At the r2SCAN+U level, cubic K2LiCuF6 (space group Fm-3m, no. 225) shows a density of 3.54 g/cm^3 and a decomposition energy ΔEd (compound minus competing phases) of -27 meV per atom.

At the DFT (r2SCAN) level, monoclinic Ca2Rh3Si5 (space group C2/c, no. 15) shows a density of 5.35 g/cm^3, a decomposition energy ΔEd (compound minus competing phases) of 7 meV per atom, a cohesive energy (E_coh) of 5.23 eV per atom and a N(EF) of 0.28 per eV per atom.

At the DFT (r2SCAN) level, triclinic Rb2Li2SiO4 (space group P-1, no. 2) shows a density of 3.60 g/cm^3, a decomposition energy ΔEd (compound minus competing phases) of -18 meV per atom and a cohesive energy (E_coh) of 4.69 eV per atom.

According to r2SCAN+rVV10, Tl2HgSnS4 (space group I-42m) has a density of 6.98 g/cm^3, a decomposition energy ΔEd (compound minus competing phases) of 15 meV per atom and a cohesive energy (E_coh) of 3.09 eV per atom. Measurements on Tl2HgSnS4 (I-42m) find a density of 6.876 g/cm³ (tetragonal, calculated from X-ray cell).

At the DFT-PBEsol level, cubic HfSn (space group P2_13, no. 198) shows a density of 11.26 g/cm^3, a decomposition energy ΔEd (compound minus competing phases) of 103 meV per atom and a N(EF) of 0.89 per eV per atom.

According to DFT (r2SCAN), hexagonal Ta5Al3C (space group P6_3/mcm, no. 193) has a density of 11.95 g/cm^3, a decomposition energy ΔEd (compound minus competing phases) of 42 meV per atom, a cohesive energy (E_coh) of 6.87 eV per atom and a N(EF) of 0.30 per eV per atom.

At the r2SCAN+rVV10 level, Cu2CdSnTe2S2 (space group C2) shows a density of 5.62 g/cm^3, a decomposition energy ΔEd (compound minus competing phases) of 36 meV per atom and a cohesive energy (E_coh) of 3.39 eV per atom.

According to r2SCAN+U+rVV10, beta-FeMoO4 (space group C2/m) has a density of 4.39 g/cm^3 and a decomposition energy ΔEd (compound minus competing phases) of 40 meV per atom. As measured, it has a density of 4.368 g/cm³ (β (MnMoO4 type, monoclinic), X-ray density).

According to DFT (r2SCAN), tetragonal Ta4Nb4Re (space group I4/mmm, no. 139) has a density of 13.50 g/cm^3, a decomposition energy ΔEd (compound minus competing phases) of 6 meV per atom, a cohesive energy (E_coh) of 7.31 eV per atom and a N(EF) of 1.05 per eV per atom.

At the DFT (r2SCAN) level, cubic ZrTi3N4 (space group Pm-3m, no. 221) shows a density of 5.89 g/cm^3, a decomposition energy ΔEd (compound minus competing phases) of 74 meV per atom, a cohesive energy (E_coh) of 6.73 eV per atom and a N(EF) of 0.41 per eV per atom.

At the DFT (r2SCAN) level, rhombohedral ScHf5N5 (space group R3m, no. 160) shows a density of 12.09 g/cm^3, a decomposition energy ΔEd (compound minus competing phases) of 5 meV per atom, a cohesive energy (E_coh) of 7.28 eV per atom and a N(EF) of 0.26 per eV per atom.

At the DFT (r2SCAN) level, monoclinic Pd2InTe (space group P2_1/c, no. 14) shows a density of 9.01 g/cm^3, a decomposition energy ΔEd (compound minus competing phases) of 9 meV per atom, a cohesive energy (E_coh) of 3.70 eV per atom and a N(EF) of 0.28 per eV per atom.

At the DFT (r2SCAN) level, cubic RhCu7 (space group Fm-3m, no. 225) shows a density of 9.62 g/cm^3, a decomposition energy ΔEd (compound minus competing phases) of 2 meV per atom, a cohesive energy (E_coh) of 4.09 eV per atom and a N(EF) of 0.46 per eV per atom.

At the DFT (r2SCAN) level, trigonal Rh2Au (space group P-3m1, no. 164) shows a density of 14.86 g/cm^3, a decomposition energy ΔEd (compound minus competing phases) of 134 meV per atom, a cohesive energy (E_coh) of 4.63 eV per atom and a N(EF) of 1.15 per eV per atom.

According to r2SCAN+rVV10, tetragonal Li2SrSiTe4 (space group I-42m, no. 121) has a density of 4.48 g/cm^3, a decomposition energy ΔEd (compound minus competing phases) of -3 meV per atom and a cohesive energy (E_coh) of 3.50 eV per atom.

At the DFT (r2SCAN) level, orthorhombic YWC2 (space group Pnma, no. 62) shows a density of 9.46 g/cm^3, a decomposition energy ΔEd (compound minus competing phases) of 7 meV per atom, a cohesive energy (E_coh) of 7.22 eV per atom and a N(EF) of 0.28 per eV per atom.

At the r2SCAN+D3 level, Sb2TeSe2 (space group R-3m) shows a density of 6.09 g/cm^3 and a decomposition energy ΔEd (compound minus competing phases) of 47 meV per atom.

According to DFT (r2SCAN), orthorhombic HfZrB4 (space group Pmmm, no. 47) has a density of 8.59 g/cm^3, a decomposition energy ΔEd (compound minus competing phases) of 0 meV per atom and a N(EF) of 0.09 per eV per atom.

At the DFT (r2SCAN) level, Sr2FeMoO6 (space group Fm-3m) shows a density of 5.72 g/cm^3, a decomposition energy ΔEd (compound minus competing phases) of -5 meV per atom, a cohesive energy (E_coh) of 5.68 eV per atom and a N(EF) of 0.16 per eV per atom. In experiments on Sr2FeMoO6 (double perovskite, P4/mmm), the density is 5714 kg/m³, or 5.714 g/cm³.

At the DFT (r2SCAN) level, tetragonal Hg3BeS4 (space group I-42m, no. 121) shows a density of 6.84 g/cm^3, a decomposition energy ΔEd (compound minus competing phases) of 50 meV per atom and a cohesive energy (E_coh) of 2.56 eV per atom.

At the r2SCAN+rVV10 level, tetragonal Ca2PbSnTe4 (space group I-4m2, no. 119) shows a density of 5.81 g/cm^3 and a cohesive energy (E_coh) of 3.76 eV per atom.

According to DFT (r2SCAN), tetragonal SrBi2Ta2O9 has a density of 8.93 g/cm^3, a decomposition energy ΔEd (compound minus competing phases) of 21 meV per atom and a cohesive energy (E_coh) of 6.00 eV per atom. In the lab, SrBi2Ta2O9 (Cmc21) shows a density of 8.801 g/cm³ (from XRD lattice parameters).

At the r2SCAN+U level, monoclinic Cu2CoSiO5 (space group P2_1, no. 4) shows a density of 4.92 g/cm^3 and a decomposition energy ΔEd (compound minus competing phases) of 168 meV per atom.

At the DFT (r2SCAN) level, Ti4Ni4Si7 (space group I4/mmm) shows a density of 5.39 g/cm^3, a decomposition energy ΔEd (compound minus competing phases) of -12 meV per atom, a cohesive energy (E_coh) of 5.39 eV per atom and a N(EF) of 0.51 per eV per atom.